Computed values

- hexagonal ZnFrAs (P6₃/mmc), In at the Zn position, 1 in 8: HSE06 (remark: doubtful) total spin moment m_s of the cell 0.000 μ_B, highest spin moment of any atom 0.000 μ_B
- CsGaH4 (Pnma), neutral Cs interstitial, 48-atom cell: PBEsol (remark: doubtful) total spin moment m_s of the cell 0.250 μ_B, highest spin moment of any atom 0.004 μ_B
- cubic AlCoMn₂ (F4̄3m), W at the Co position, 25% W: LDA (remark: doubtful: the moment doesn't fit the electron count, so bands are partly filled on this k-mesh) total spin moment m_s of the cell 23.85 μ_B, highest spin moment of any atom 2.968 μ_B
- RbMgIrCl6 (P312), neutral H interstitial, 27-atom cell: LDA total spin moment m_s of the cell 1 μ_B, highest spin moment of any atom 0.453 μ_B
- SiC2N4 (Pn-3m), Re substituting for Si, 1 in 8: r2SCAN total spin moment m_s of the cell 1 μ_B, highest spin moment of any atom 0.363 μ_B
- BeZnI4 (C2), Te substituting for I, 1 in 24: rVV10 (remark: doubtful: it relaxed to a cell whose proportions differ from the given one's by over 8%) total spin moment m_s of the cell 1 μ_B, highest spin moment of any atom 0.338 μ_B
- hexagonal GaInO₃ (P6₃/mmc), Gd at the In position, 1 in 6: PBEsol+U total spin moment m_s of the cell 7 μ_B, highest spin moment of any atom 6.844 μ_B
- Fe2ZrO5 (Cmcm), neutral O interstitial, 48-atom cell: r2SCAN total spin moment m_s of the cell 0.000 μ_B, highest spin moment of any atom 3.992 μ_B
- rhombohedral GaMn₄Ge₃ (R3), neutral Mn vacancy defect (next to 2 Ga, 5 Ge and 6 Mn), 32-atom cell: LDA (remark: doubtful: the pseudopotential, basis or grid may have caused an error) total spin moment m_s of the cell 29.72 μ_B, highest spin moment of any atom 2.374 μ_B
- monoclinic SnGa₂MgN₄ (Pm), neutral Ga vacancy defect (site 2 of 2), 32-atom cell: LDA total spin moment m_s of the cell 3 μ_B, highest spin moment of any atom 0.678 μ_B
- thortveitite-type In₂Ge₂O₇, Rh at the Ge position, 1 in 8: LDA total spin moment m_s of the cell 1 μ_B, highest spin moment of any atom 0.552 μ_B
- orthorhombic SnHfGe₂O₈ (Cmmm), N at the O position (next to 2 Ge and 1 Hf), 1 in 32: r2SCAN total spin moment m_s of the cell 1 μ_B, highest spin moment of any atom 0.736 μ_B
- zinc-blende InP, Ir at the In position, 1 in 16: PBEsol (remark: doubtful: the moment doesn't fit the electron count, so bands are partly filled on this k-mesh) total spin moment m_s of the cell 0.667 μ_B, highest spin moment of any atom 0.159 μ_B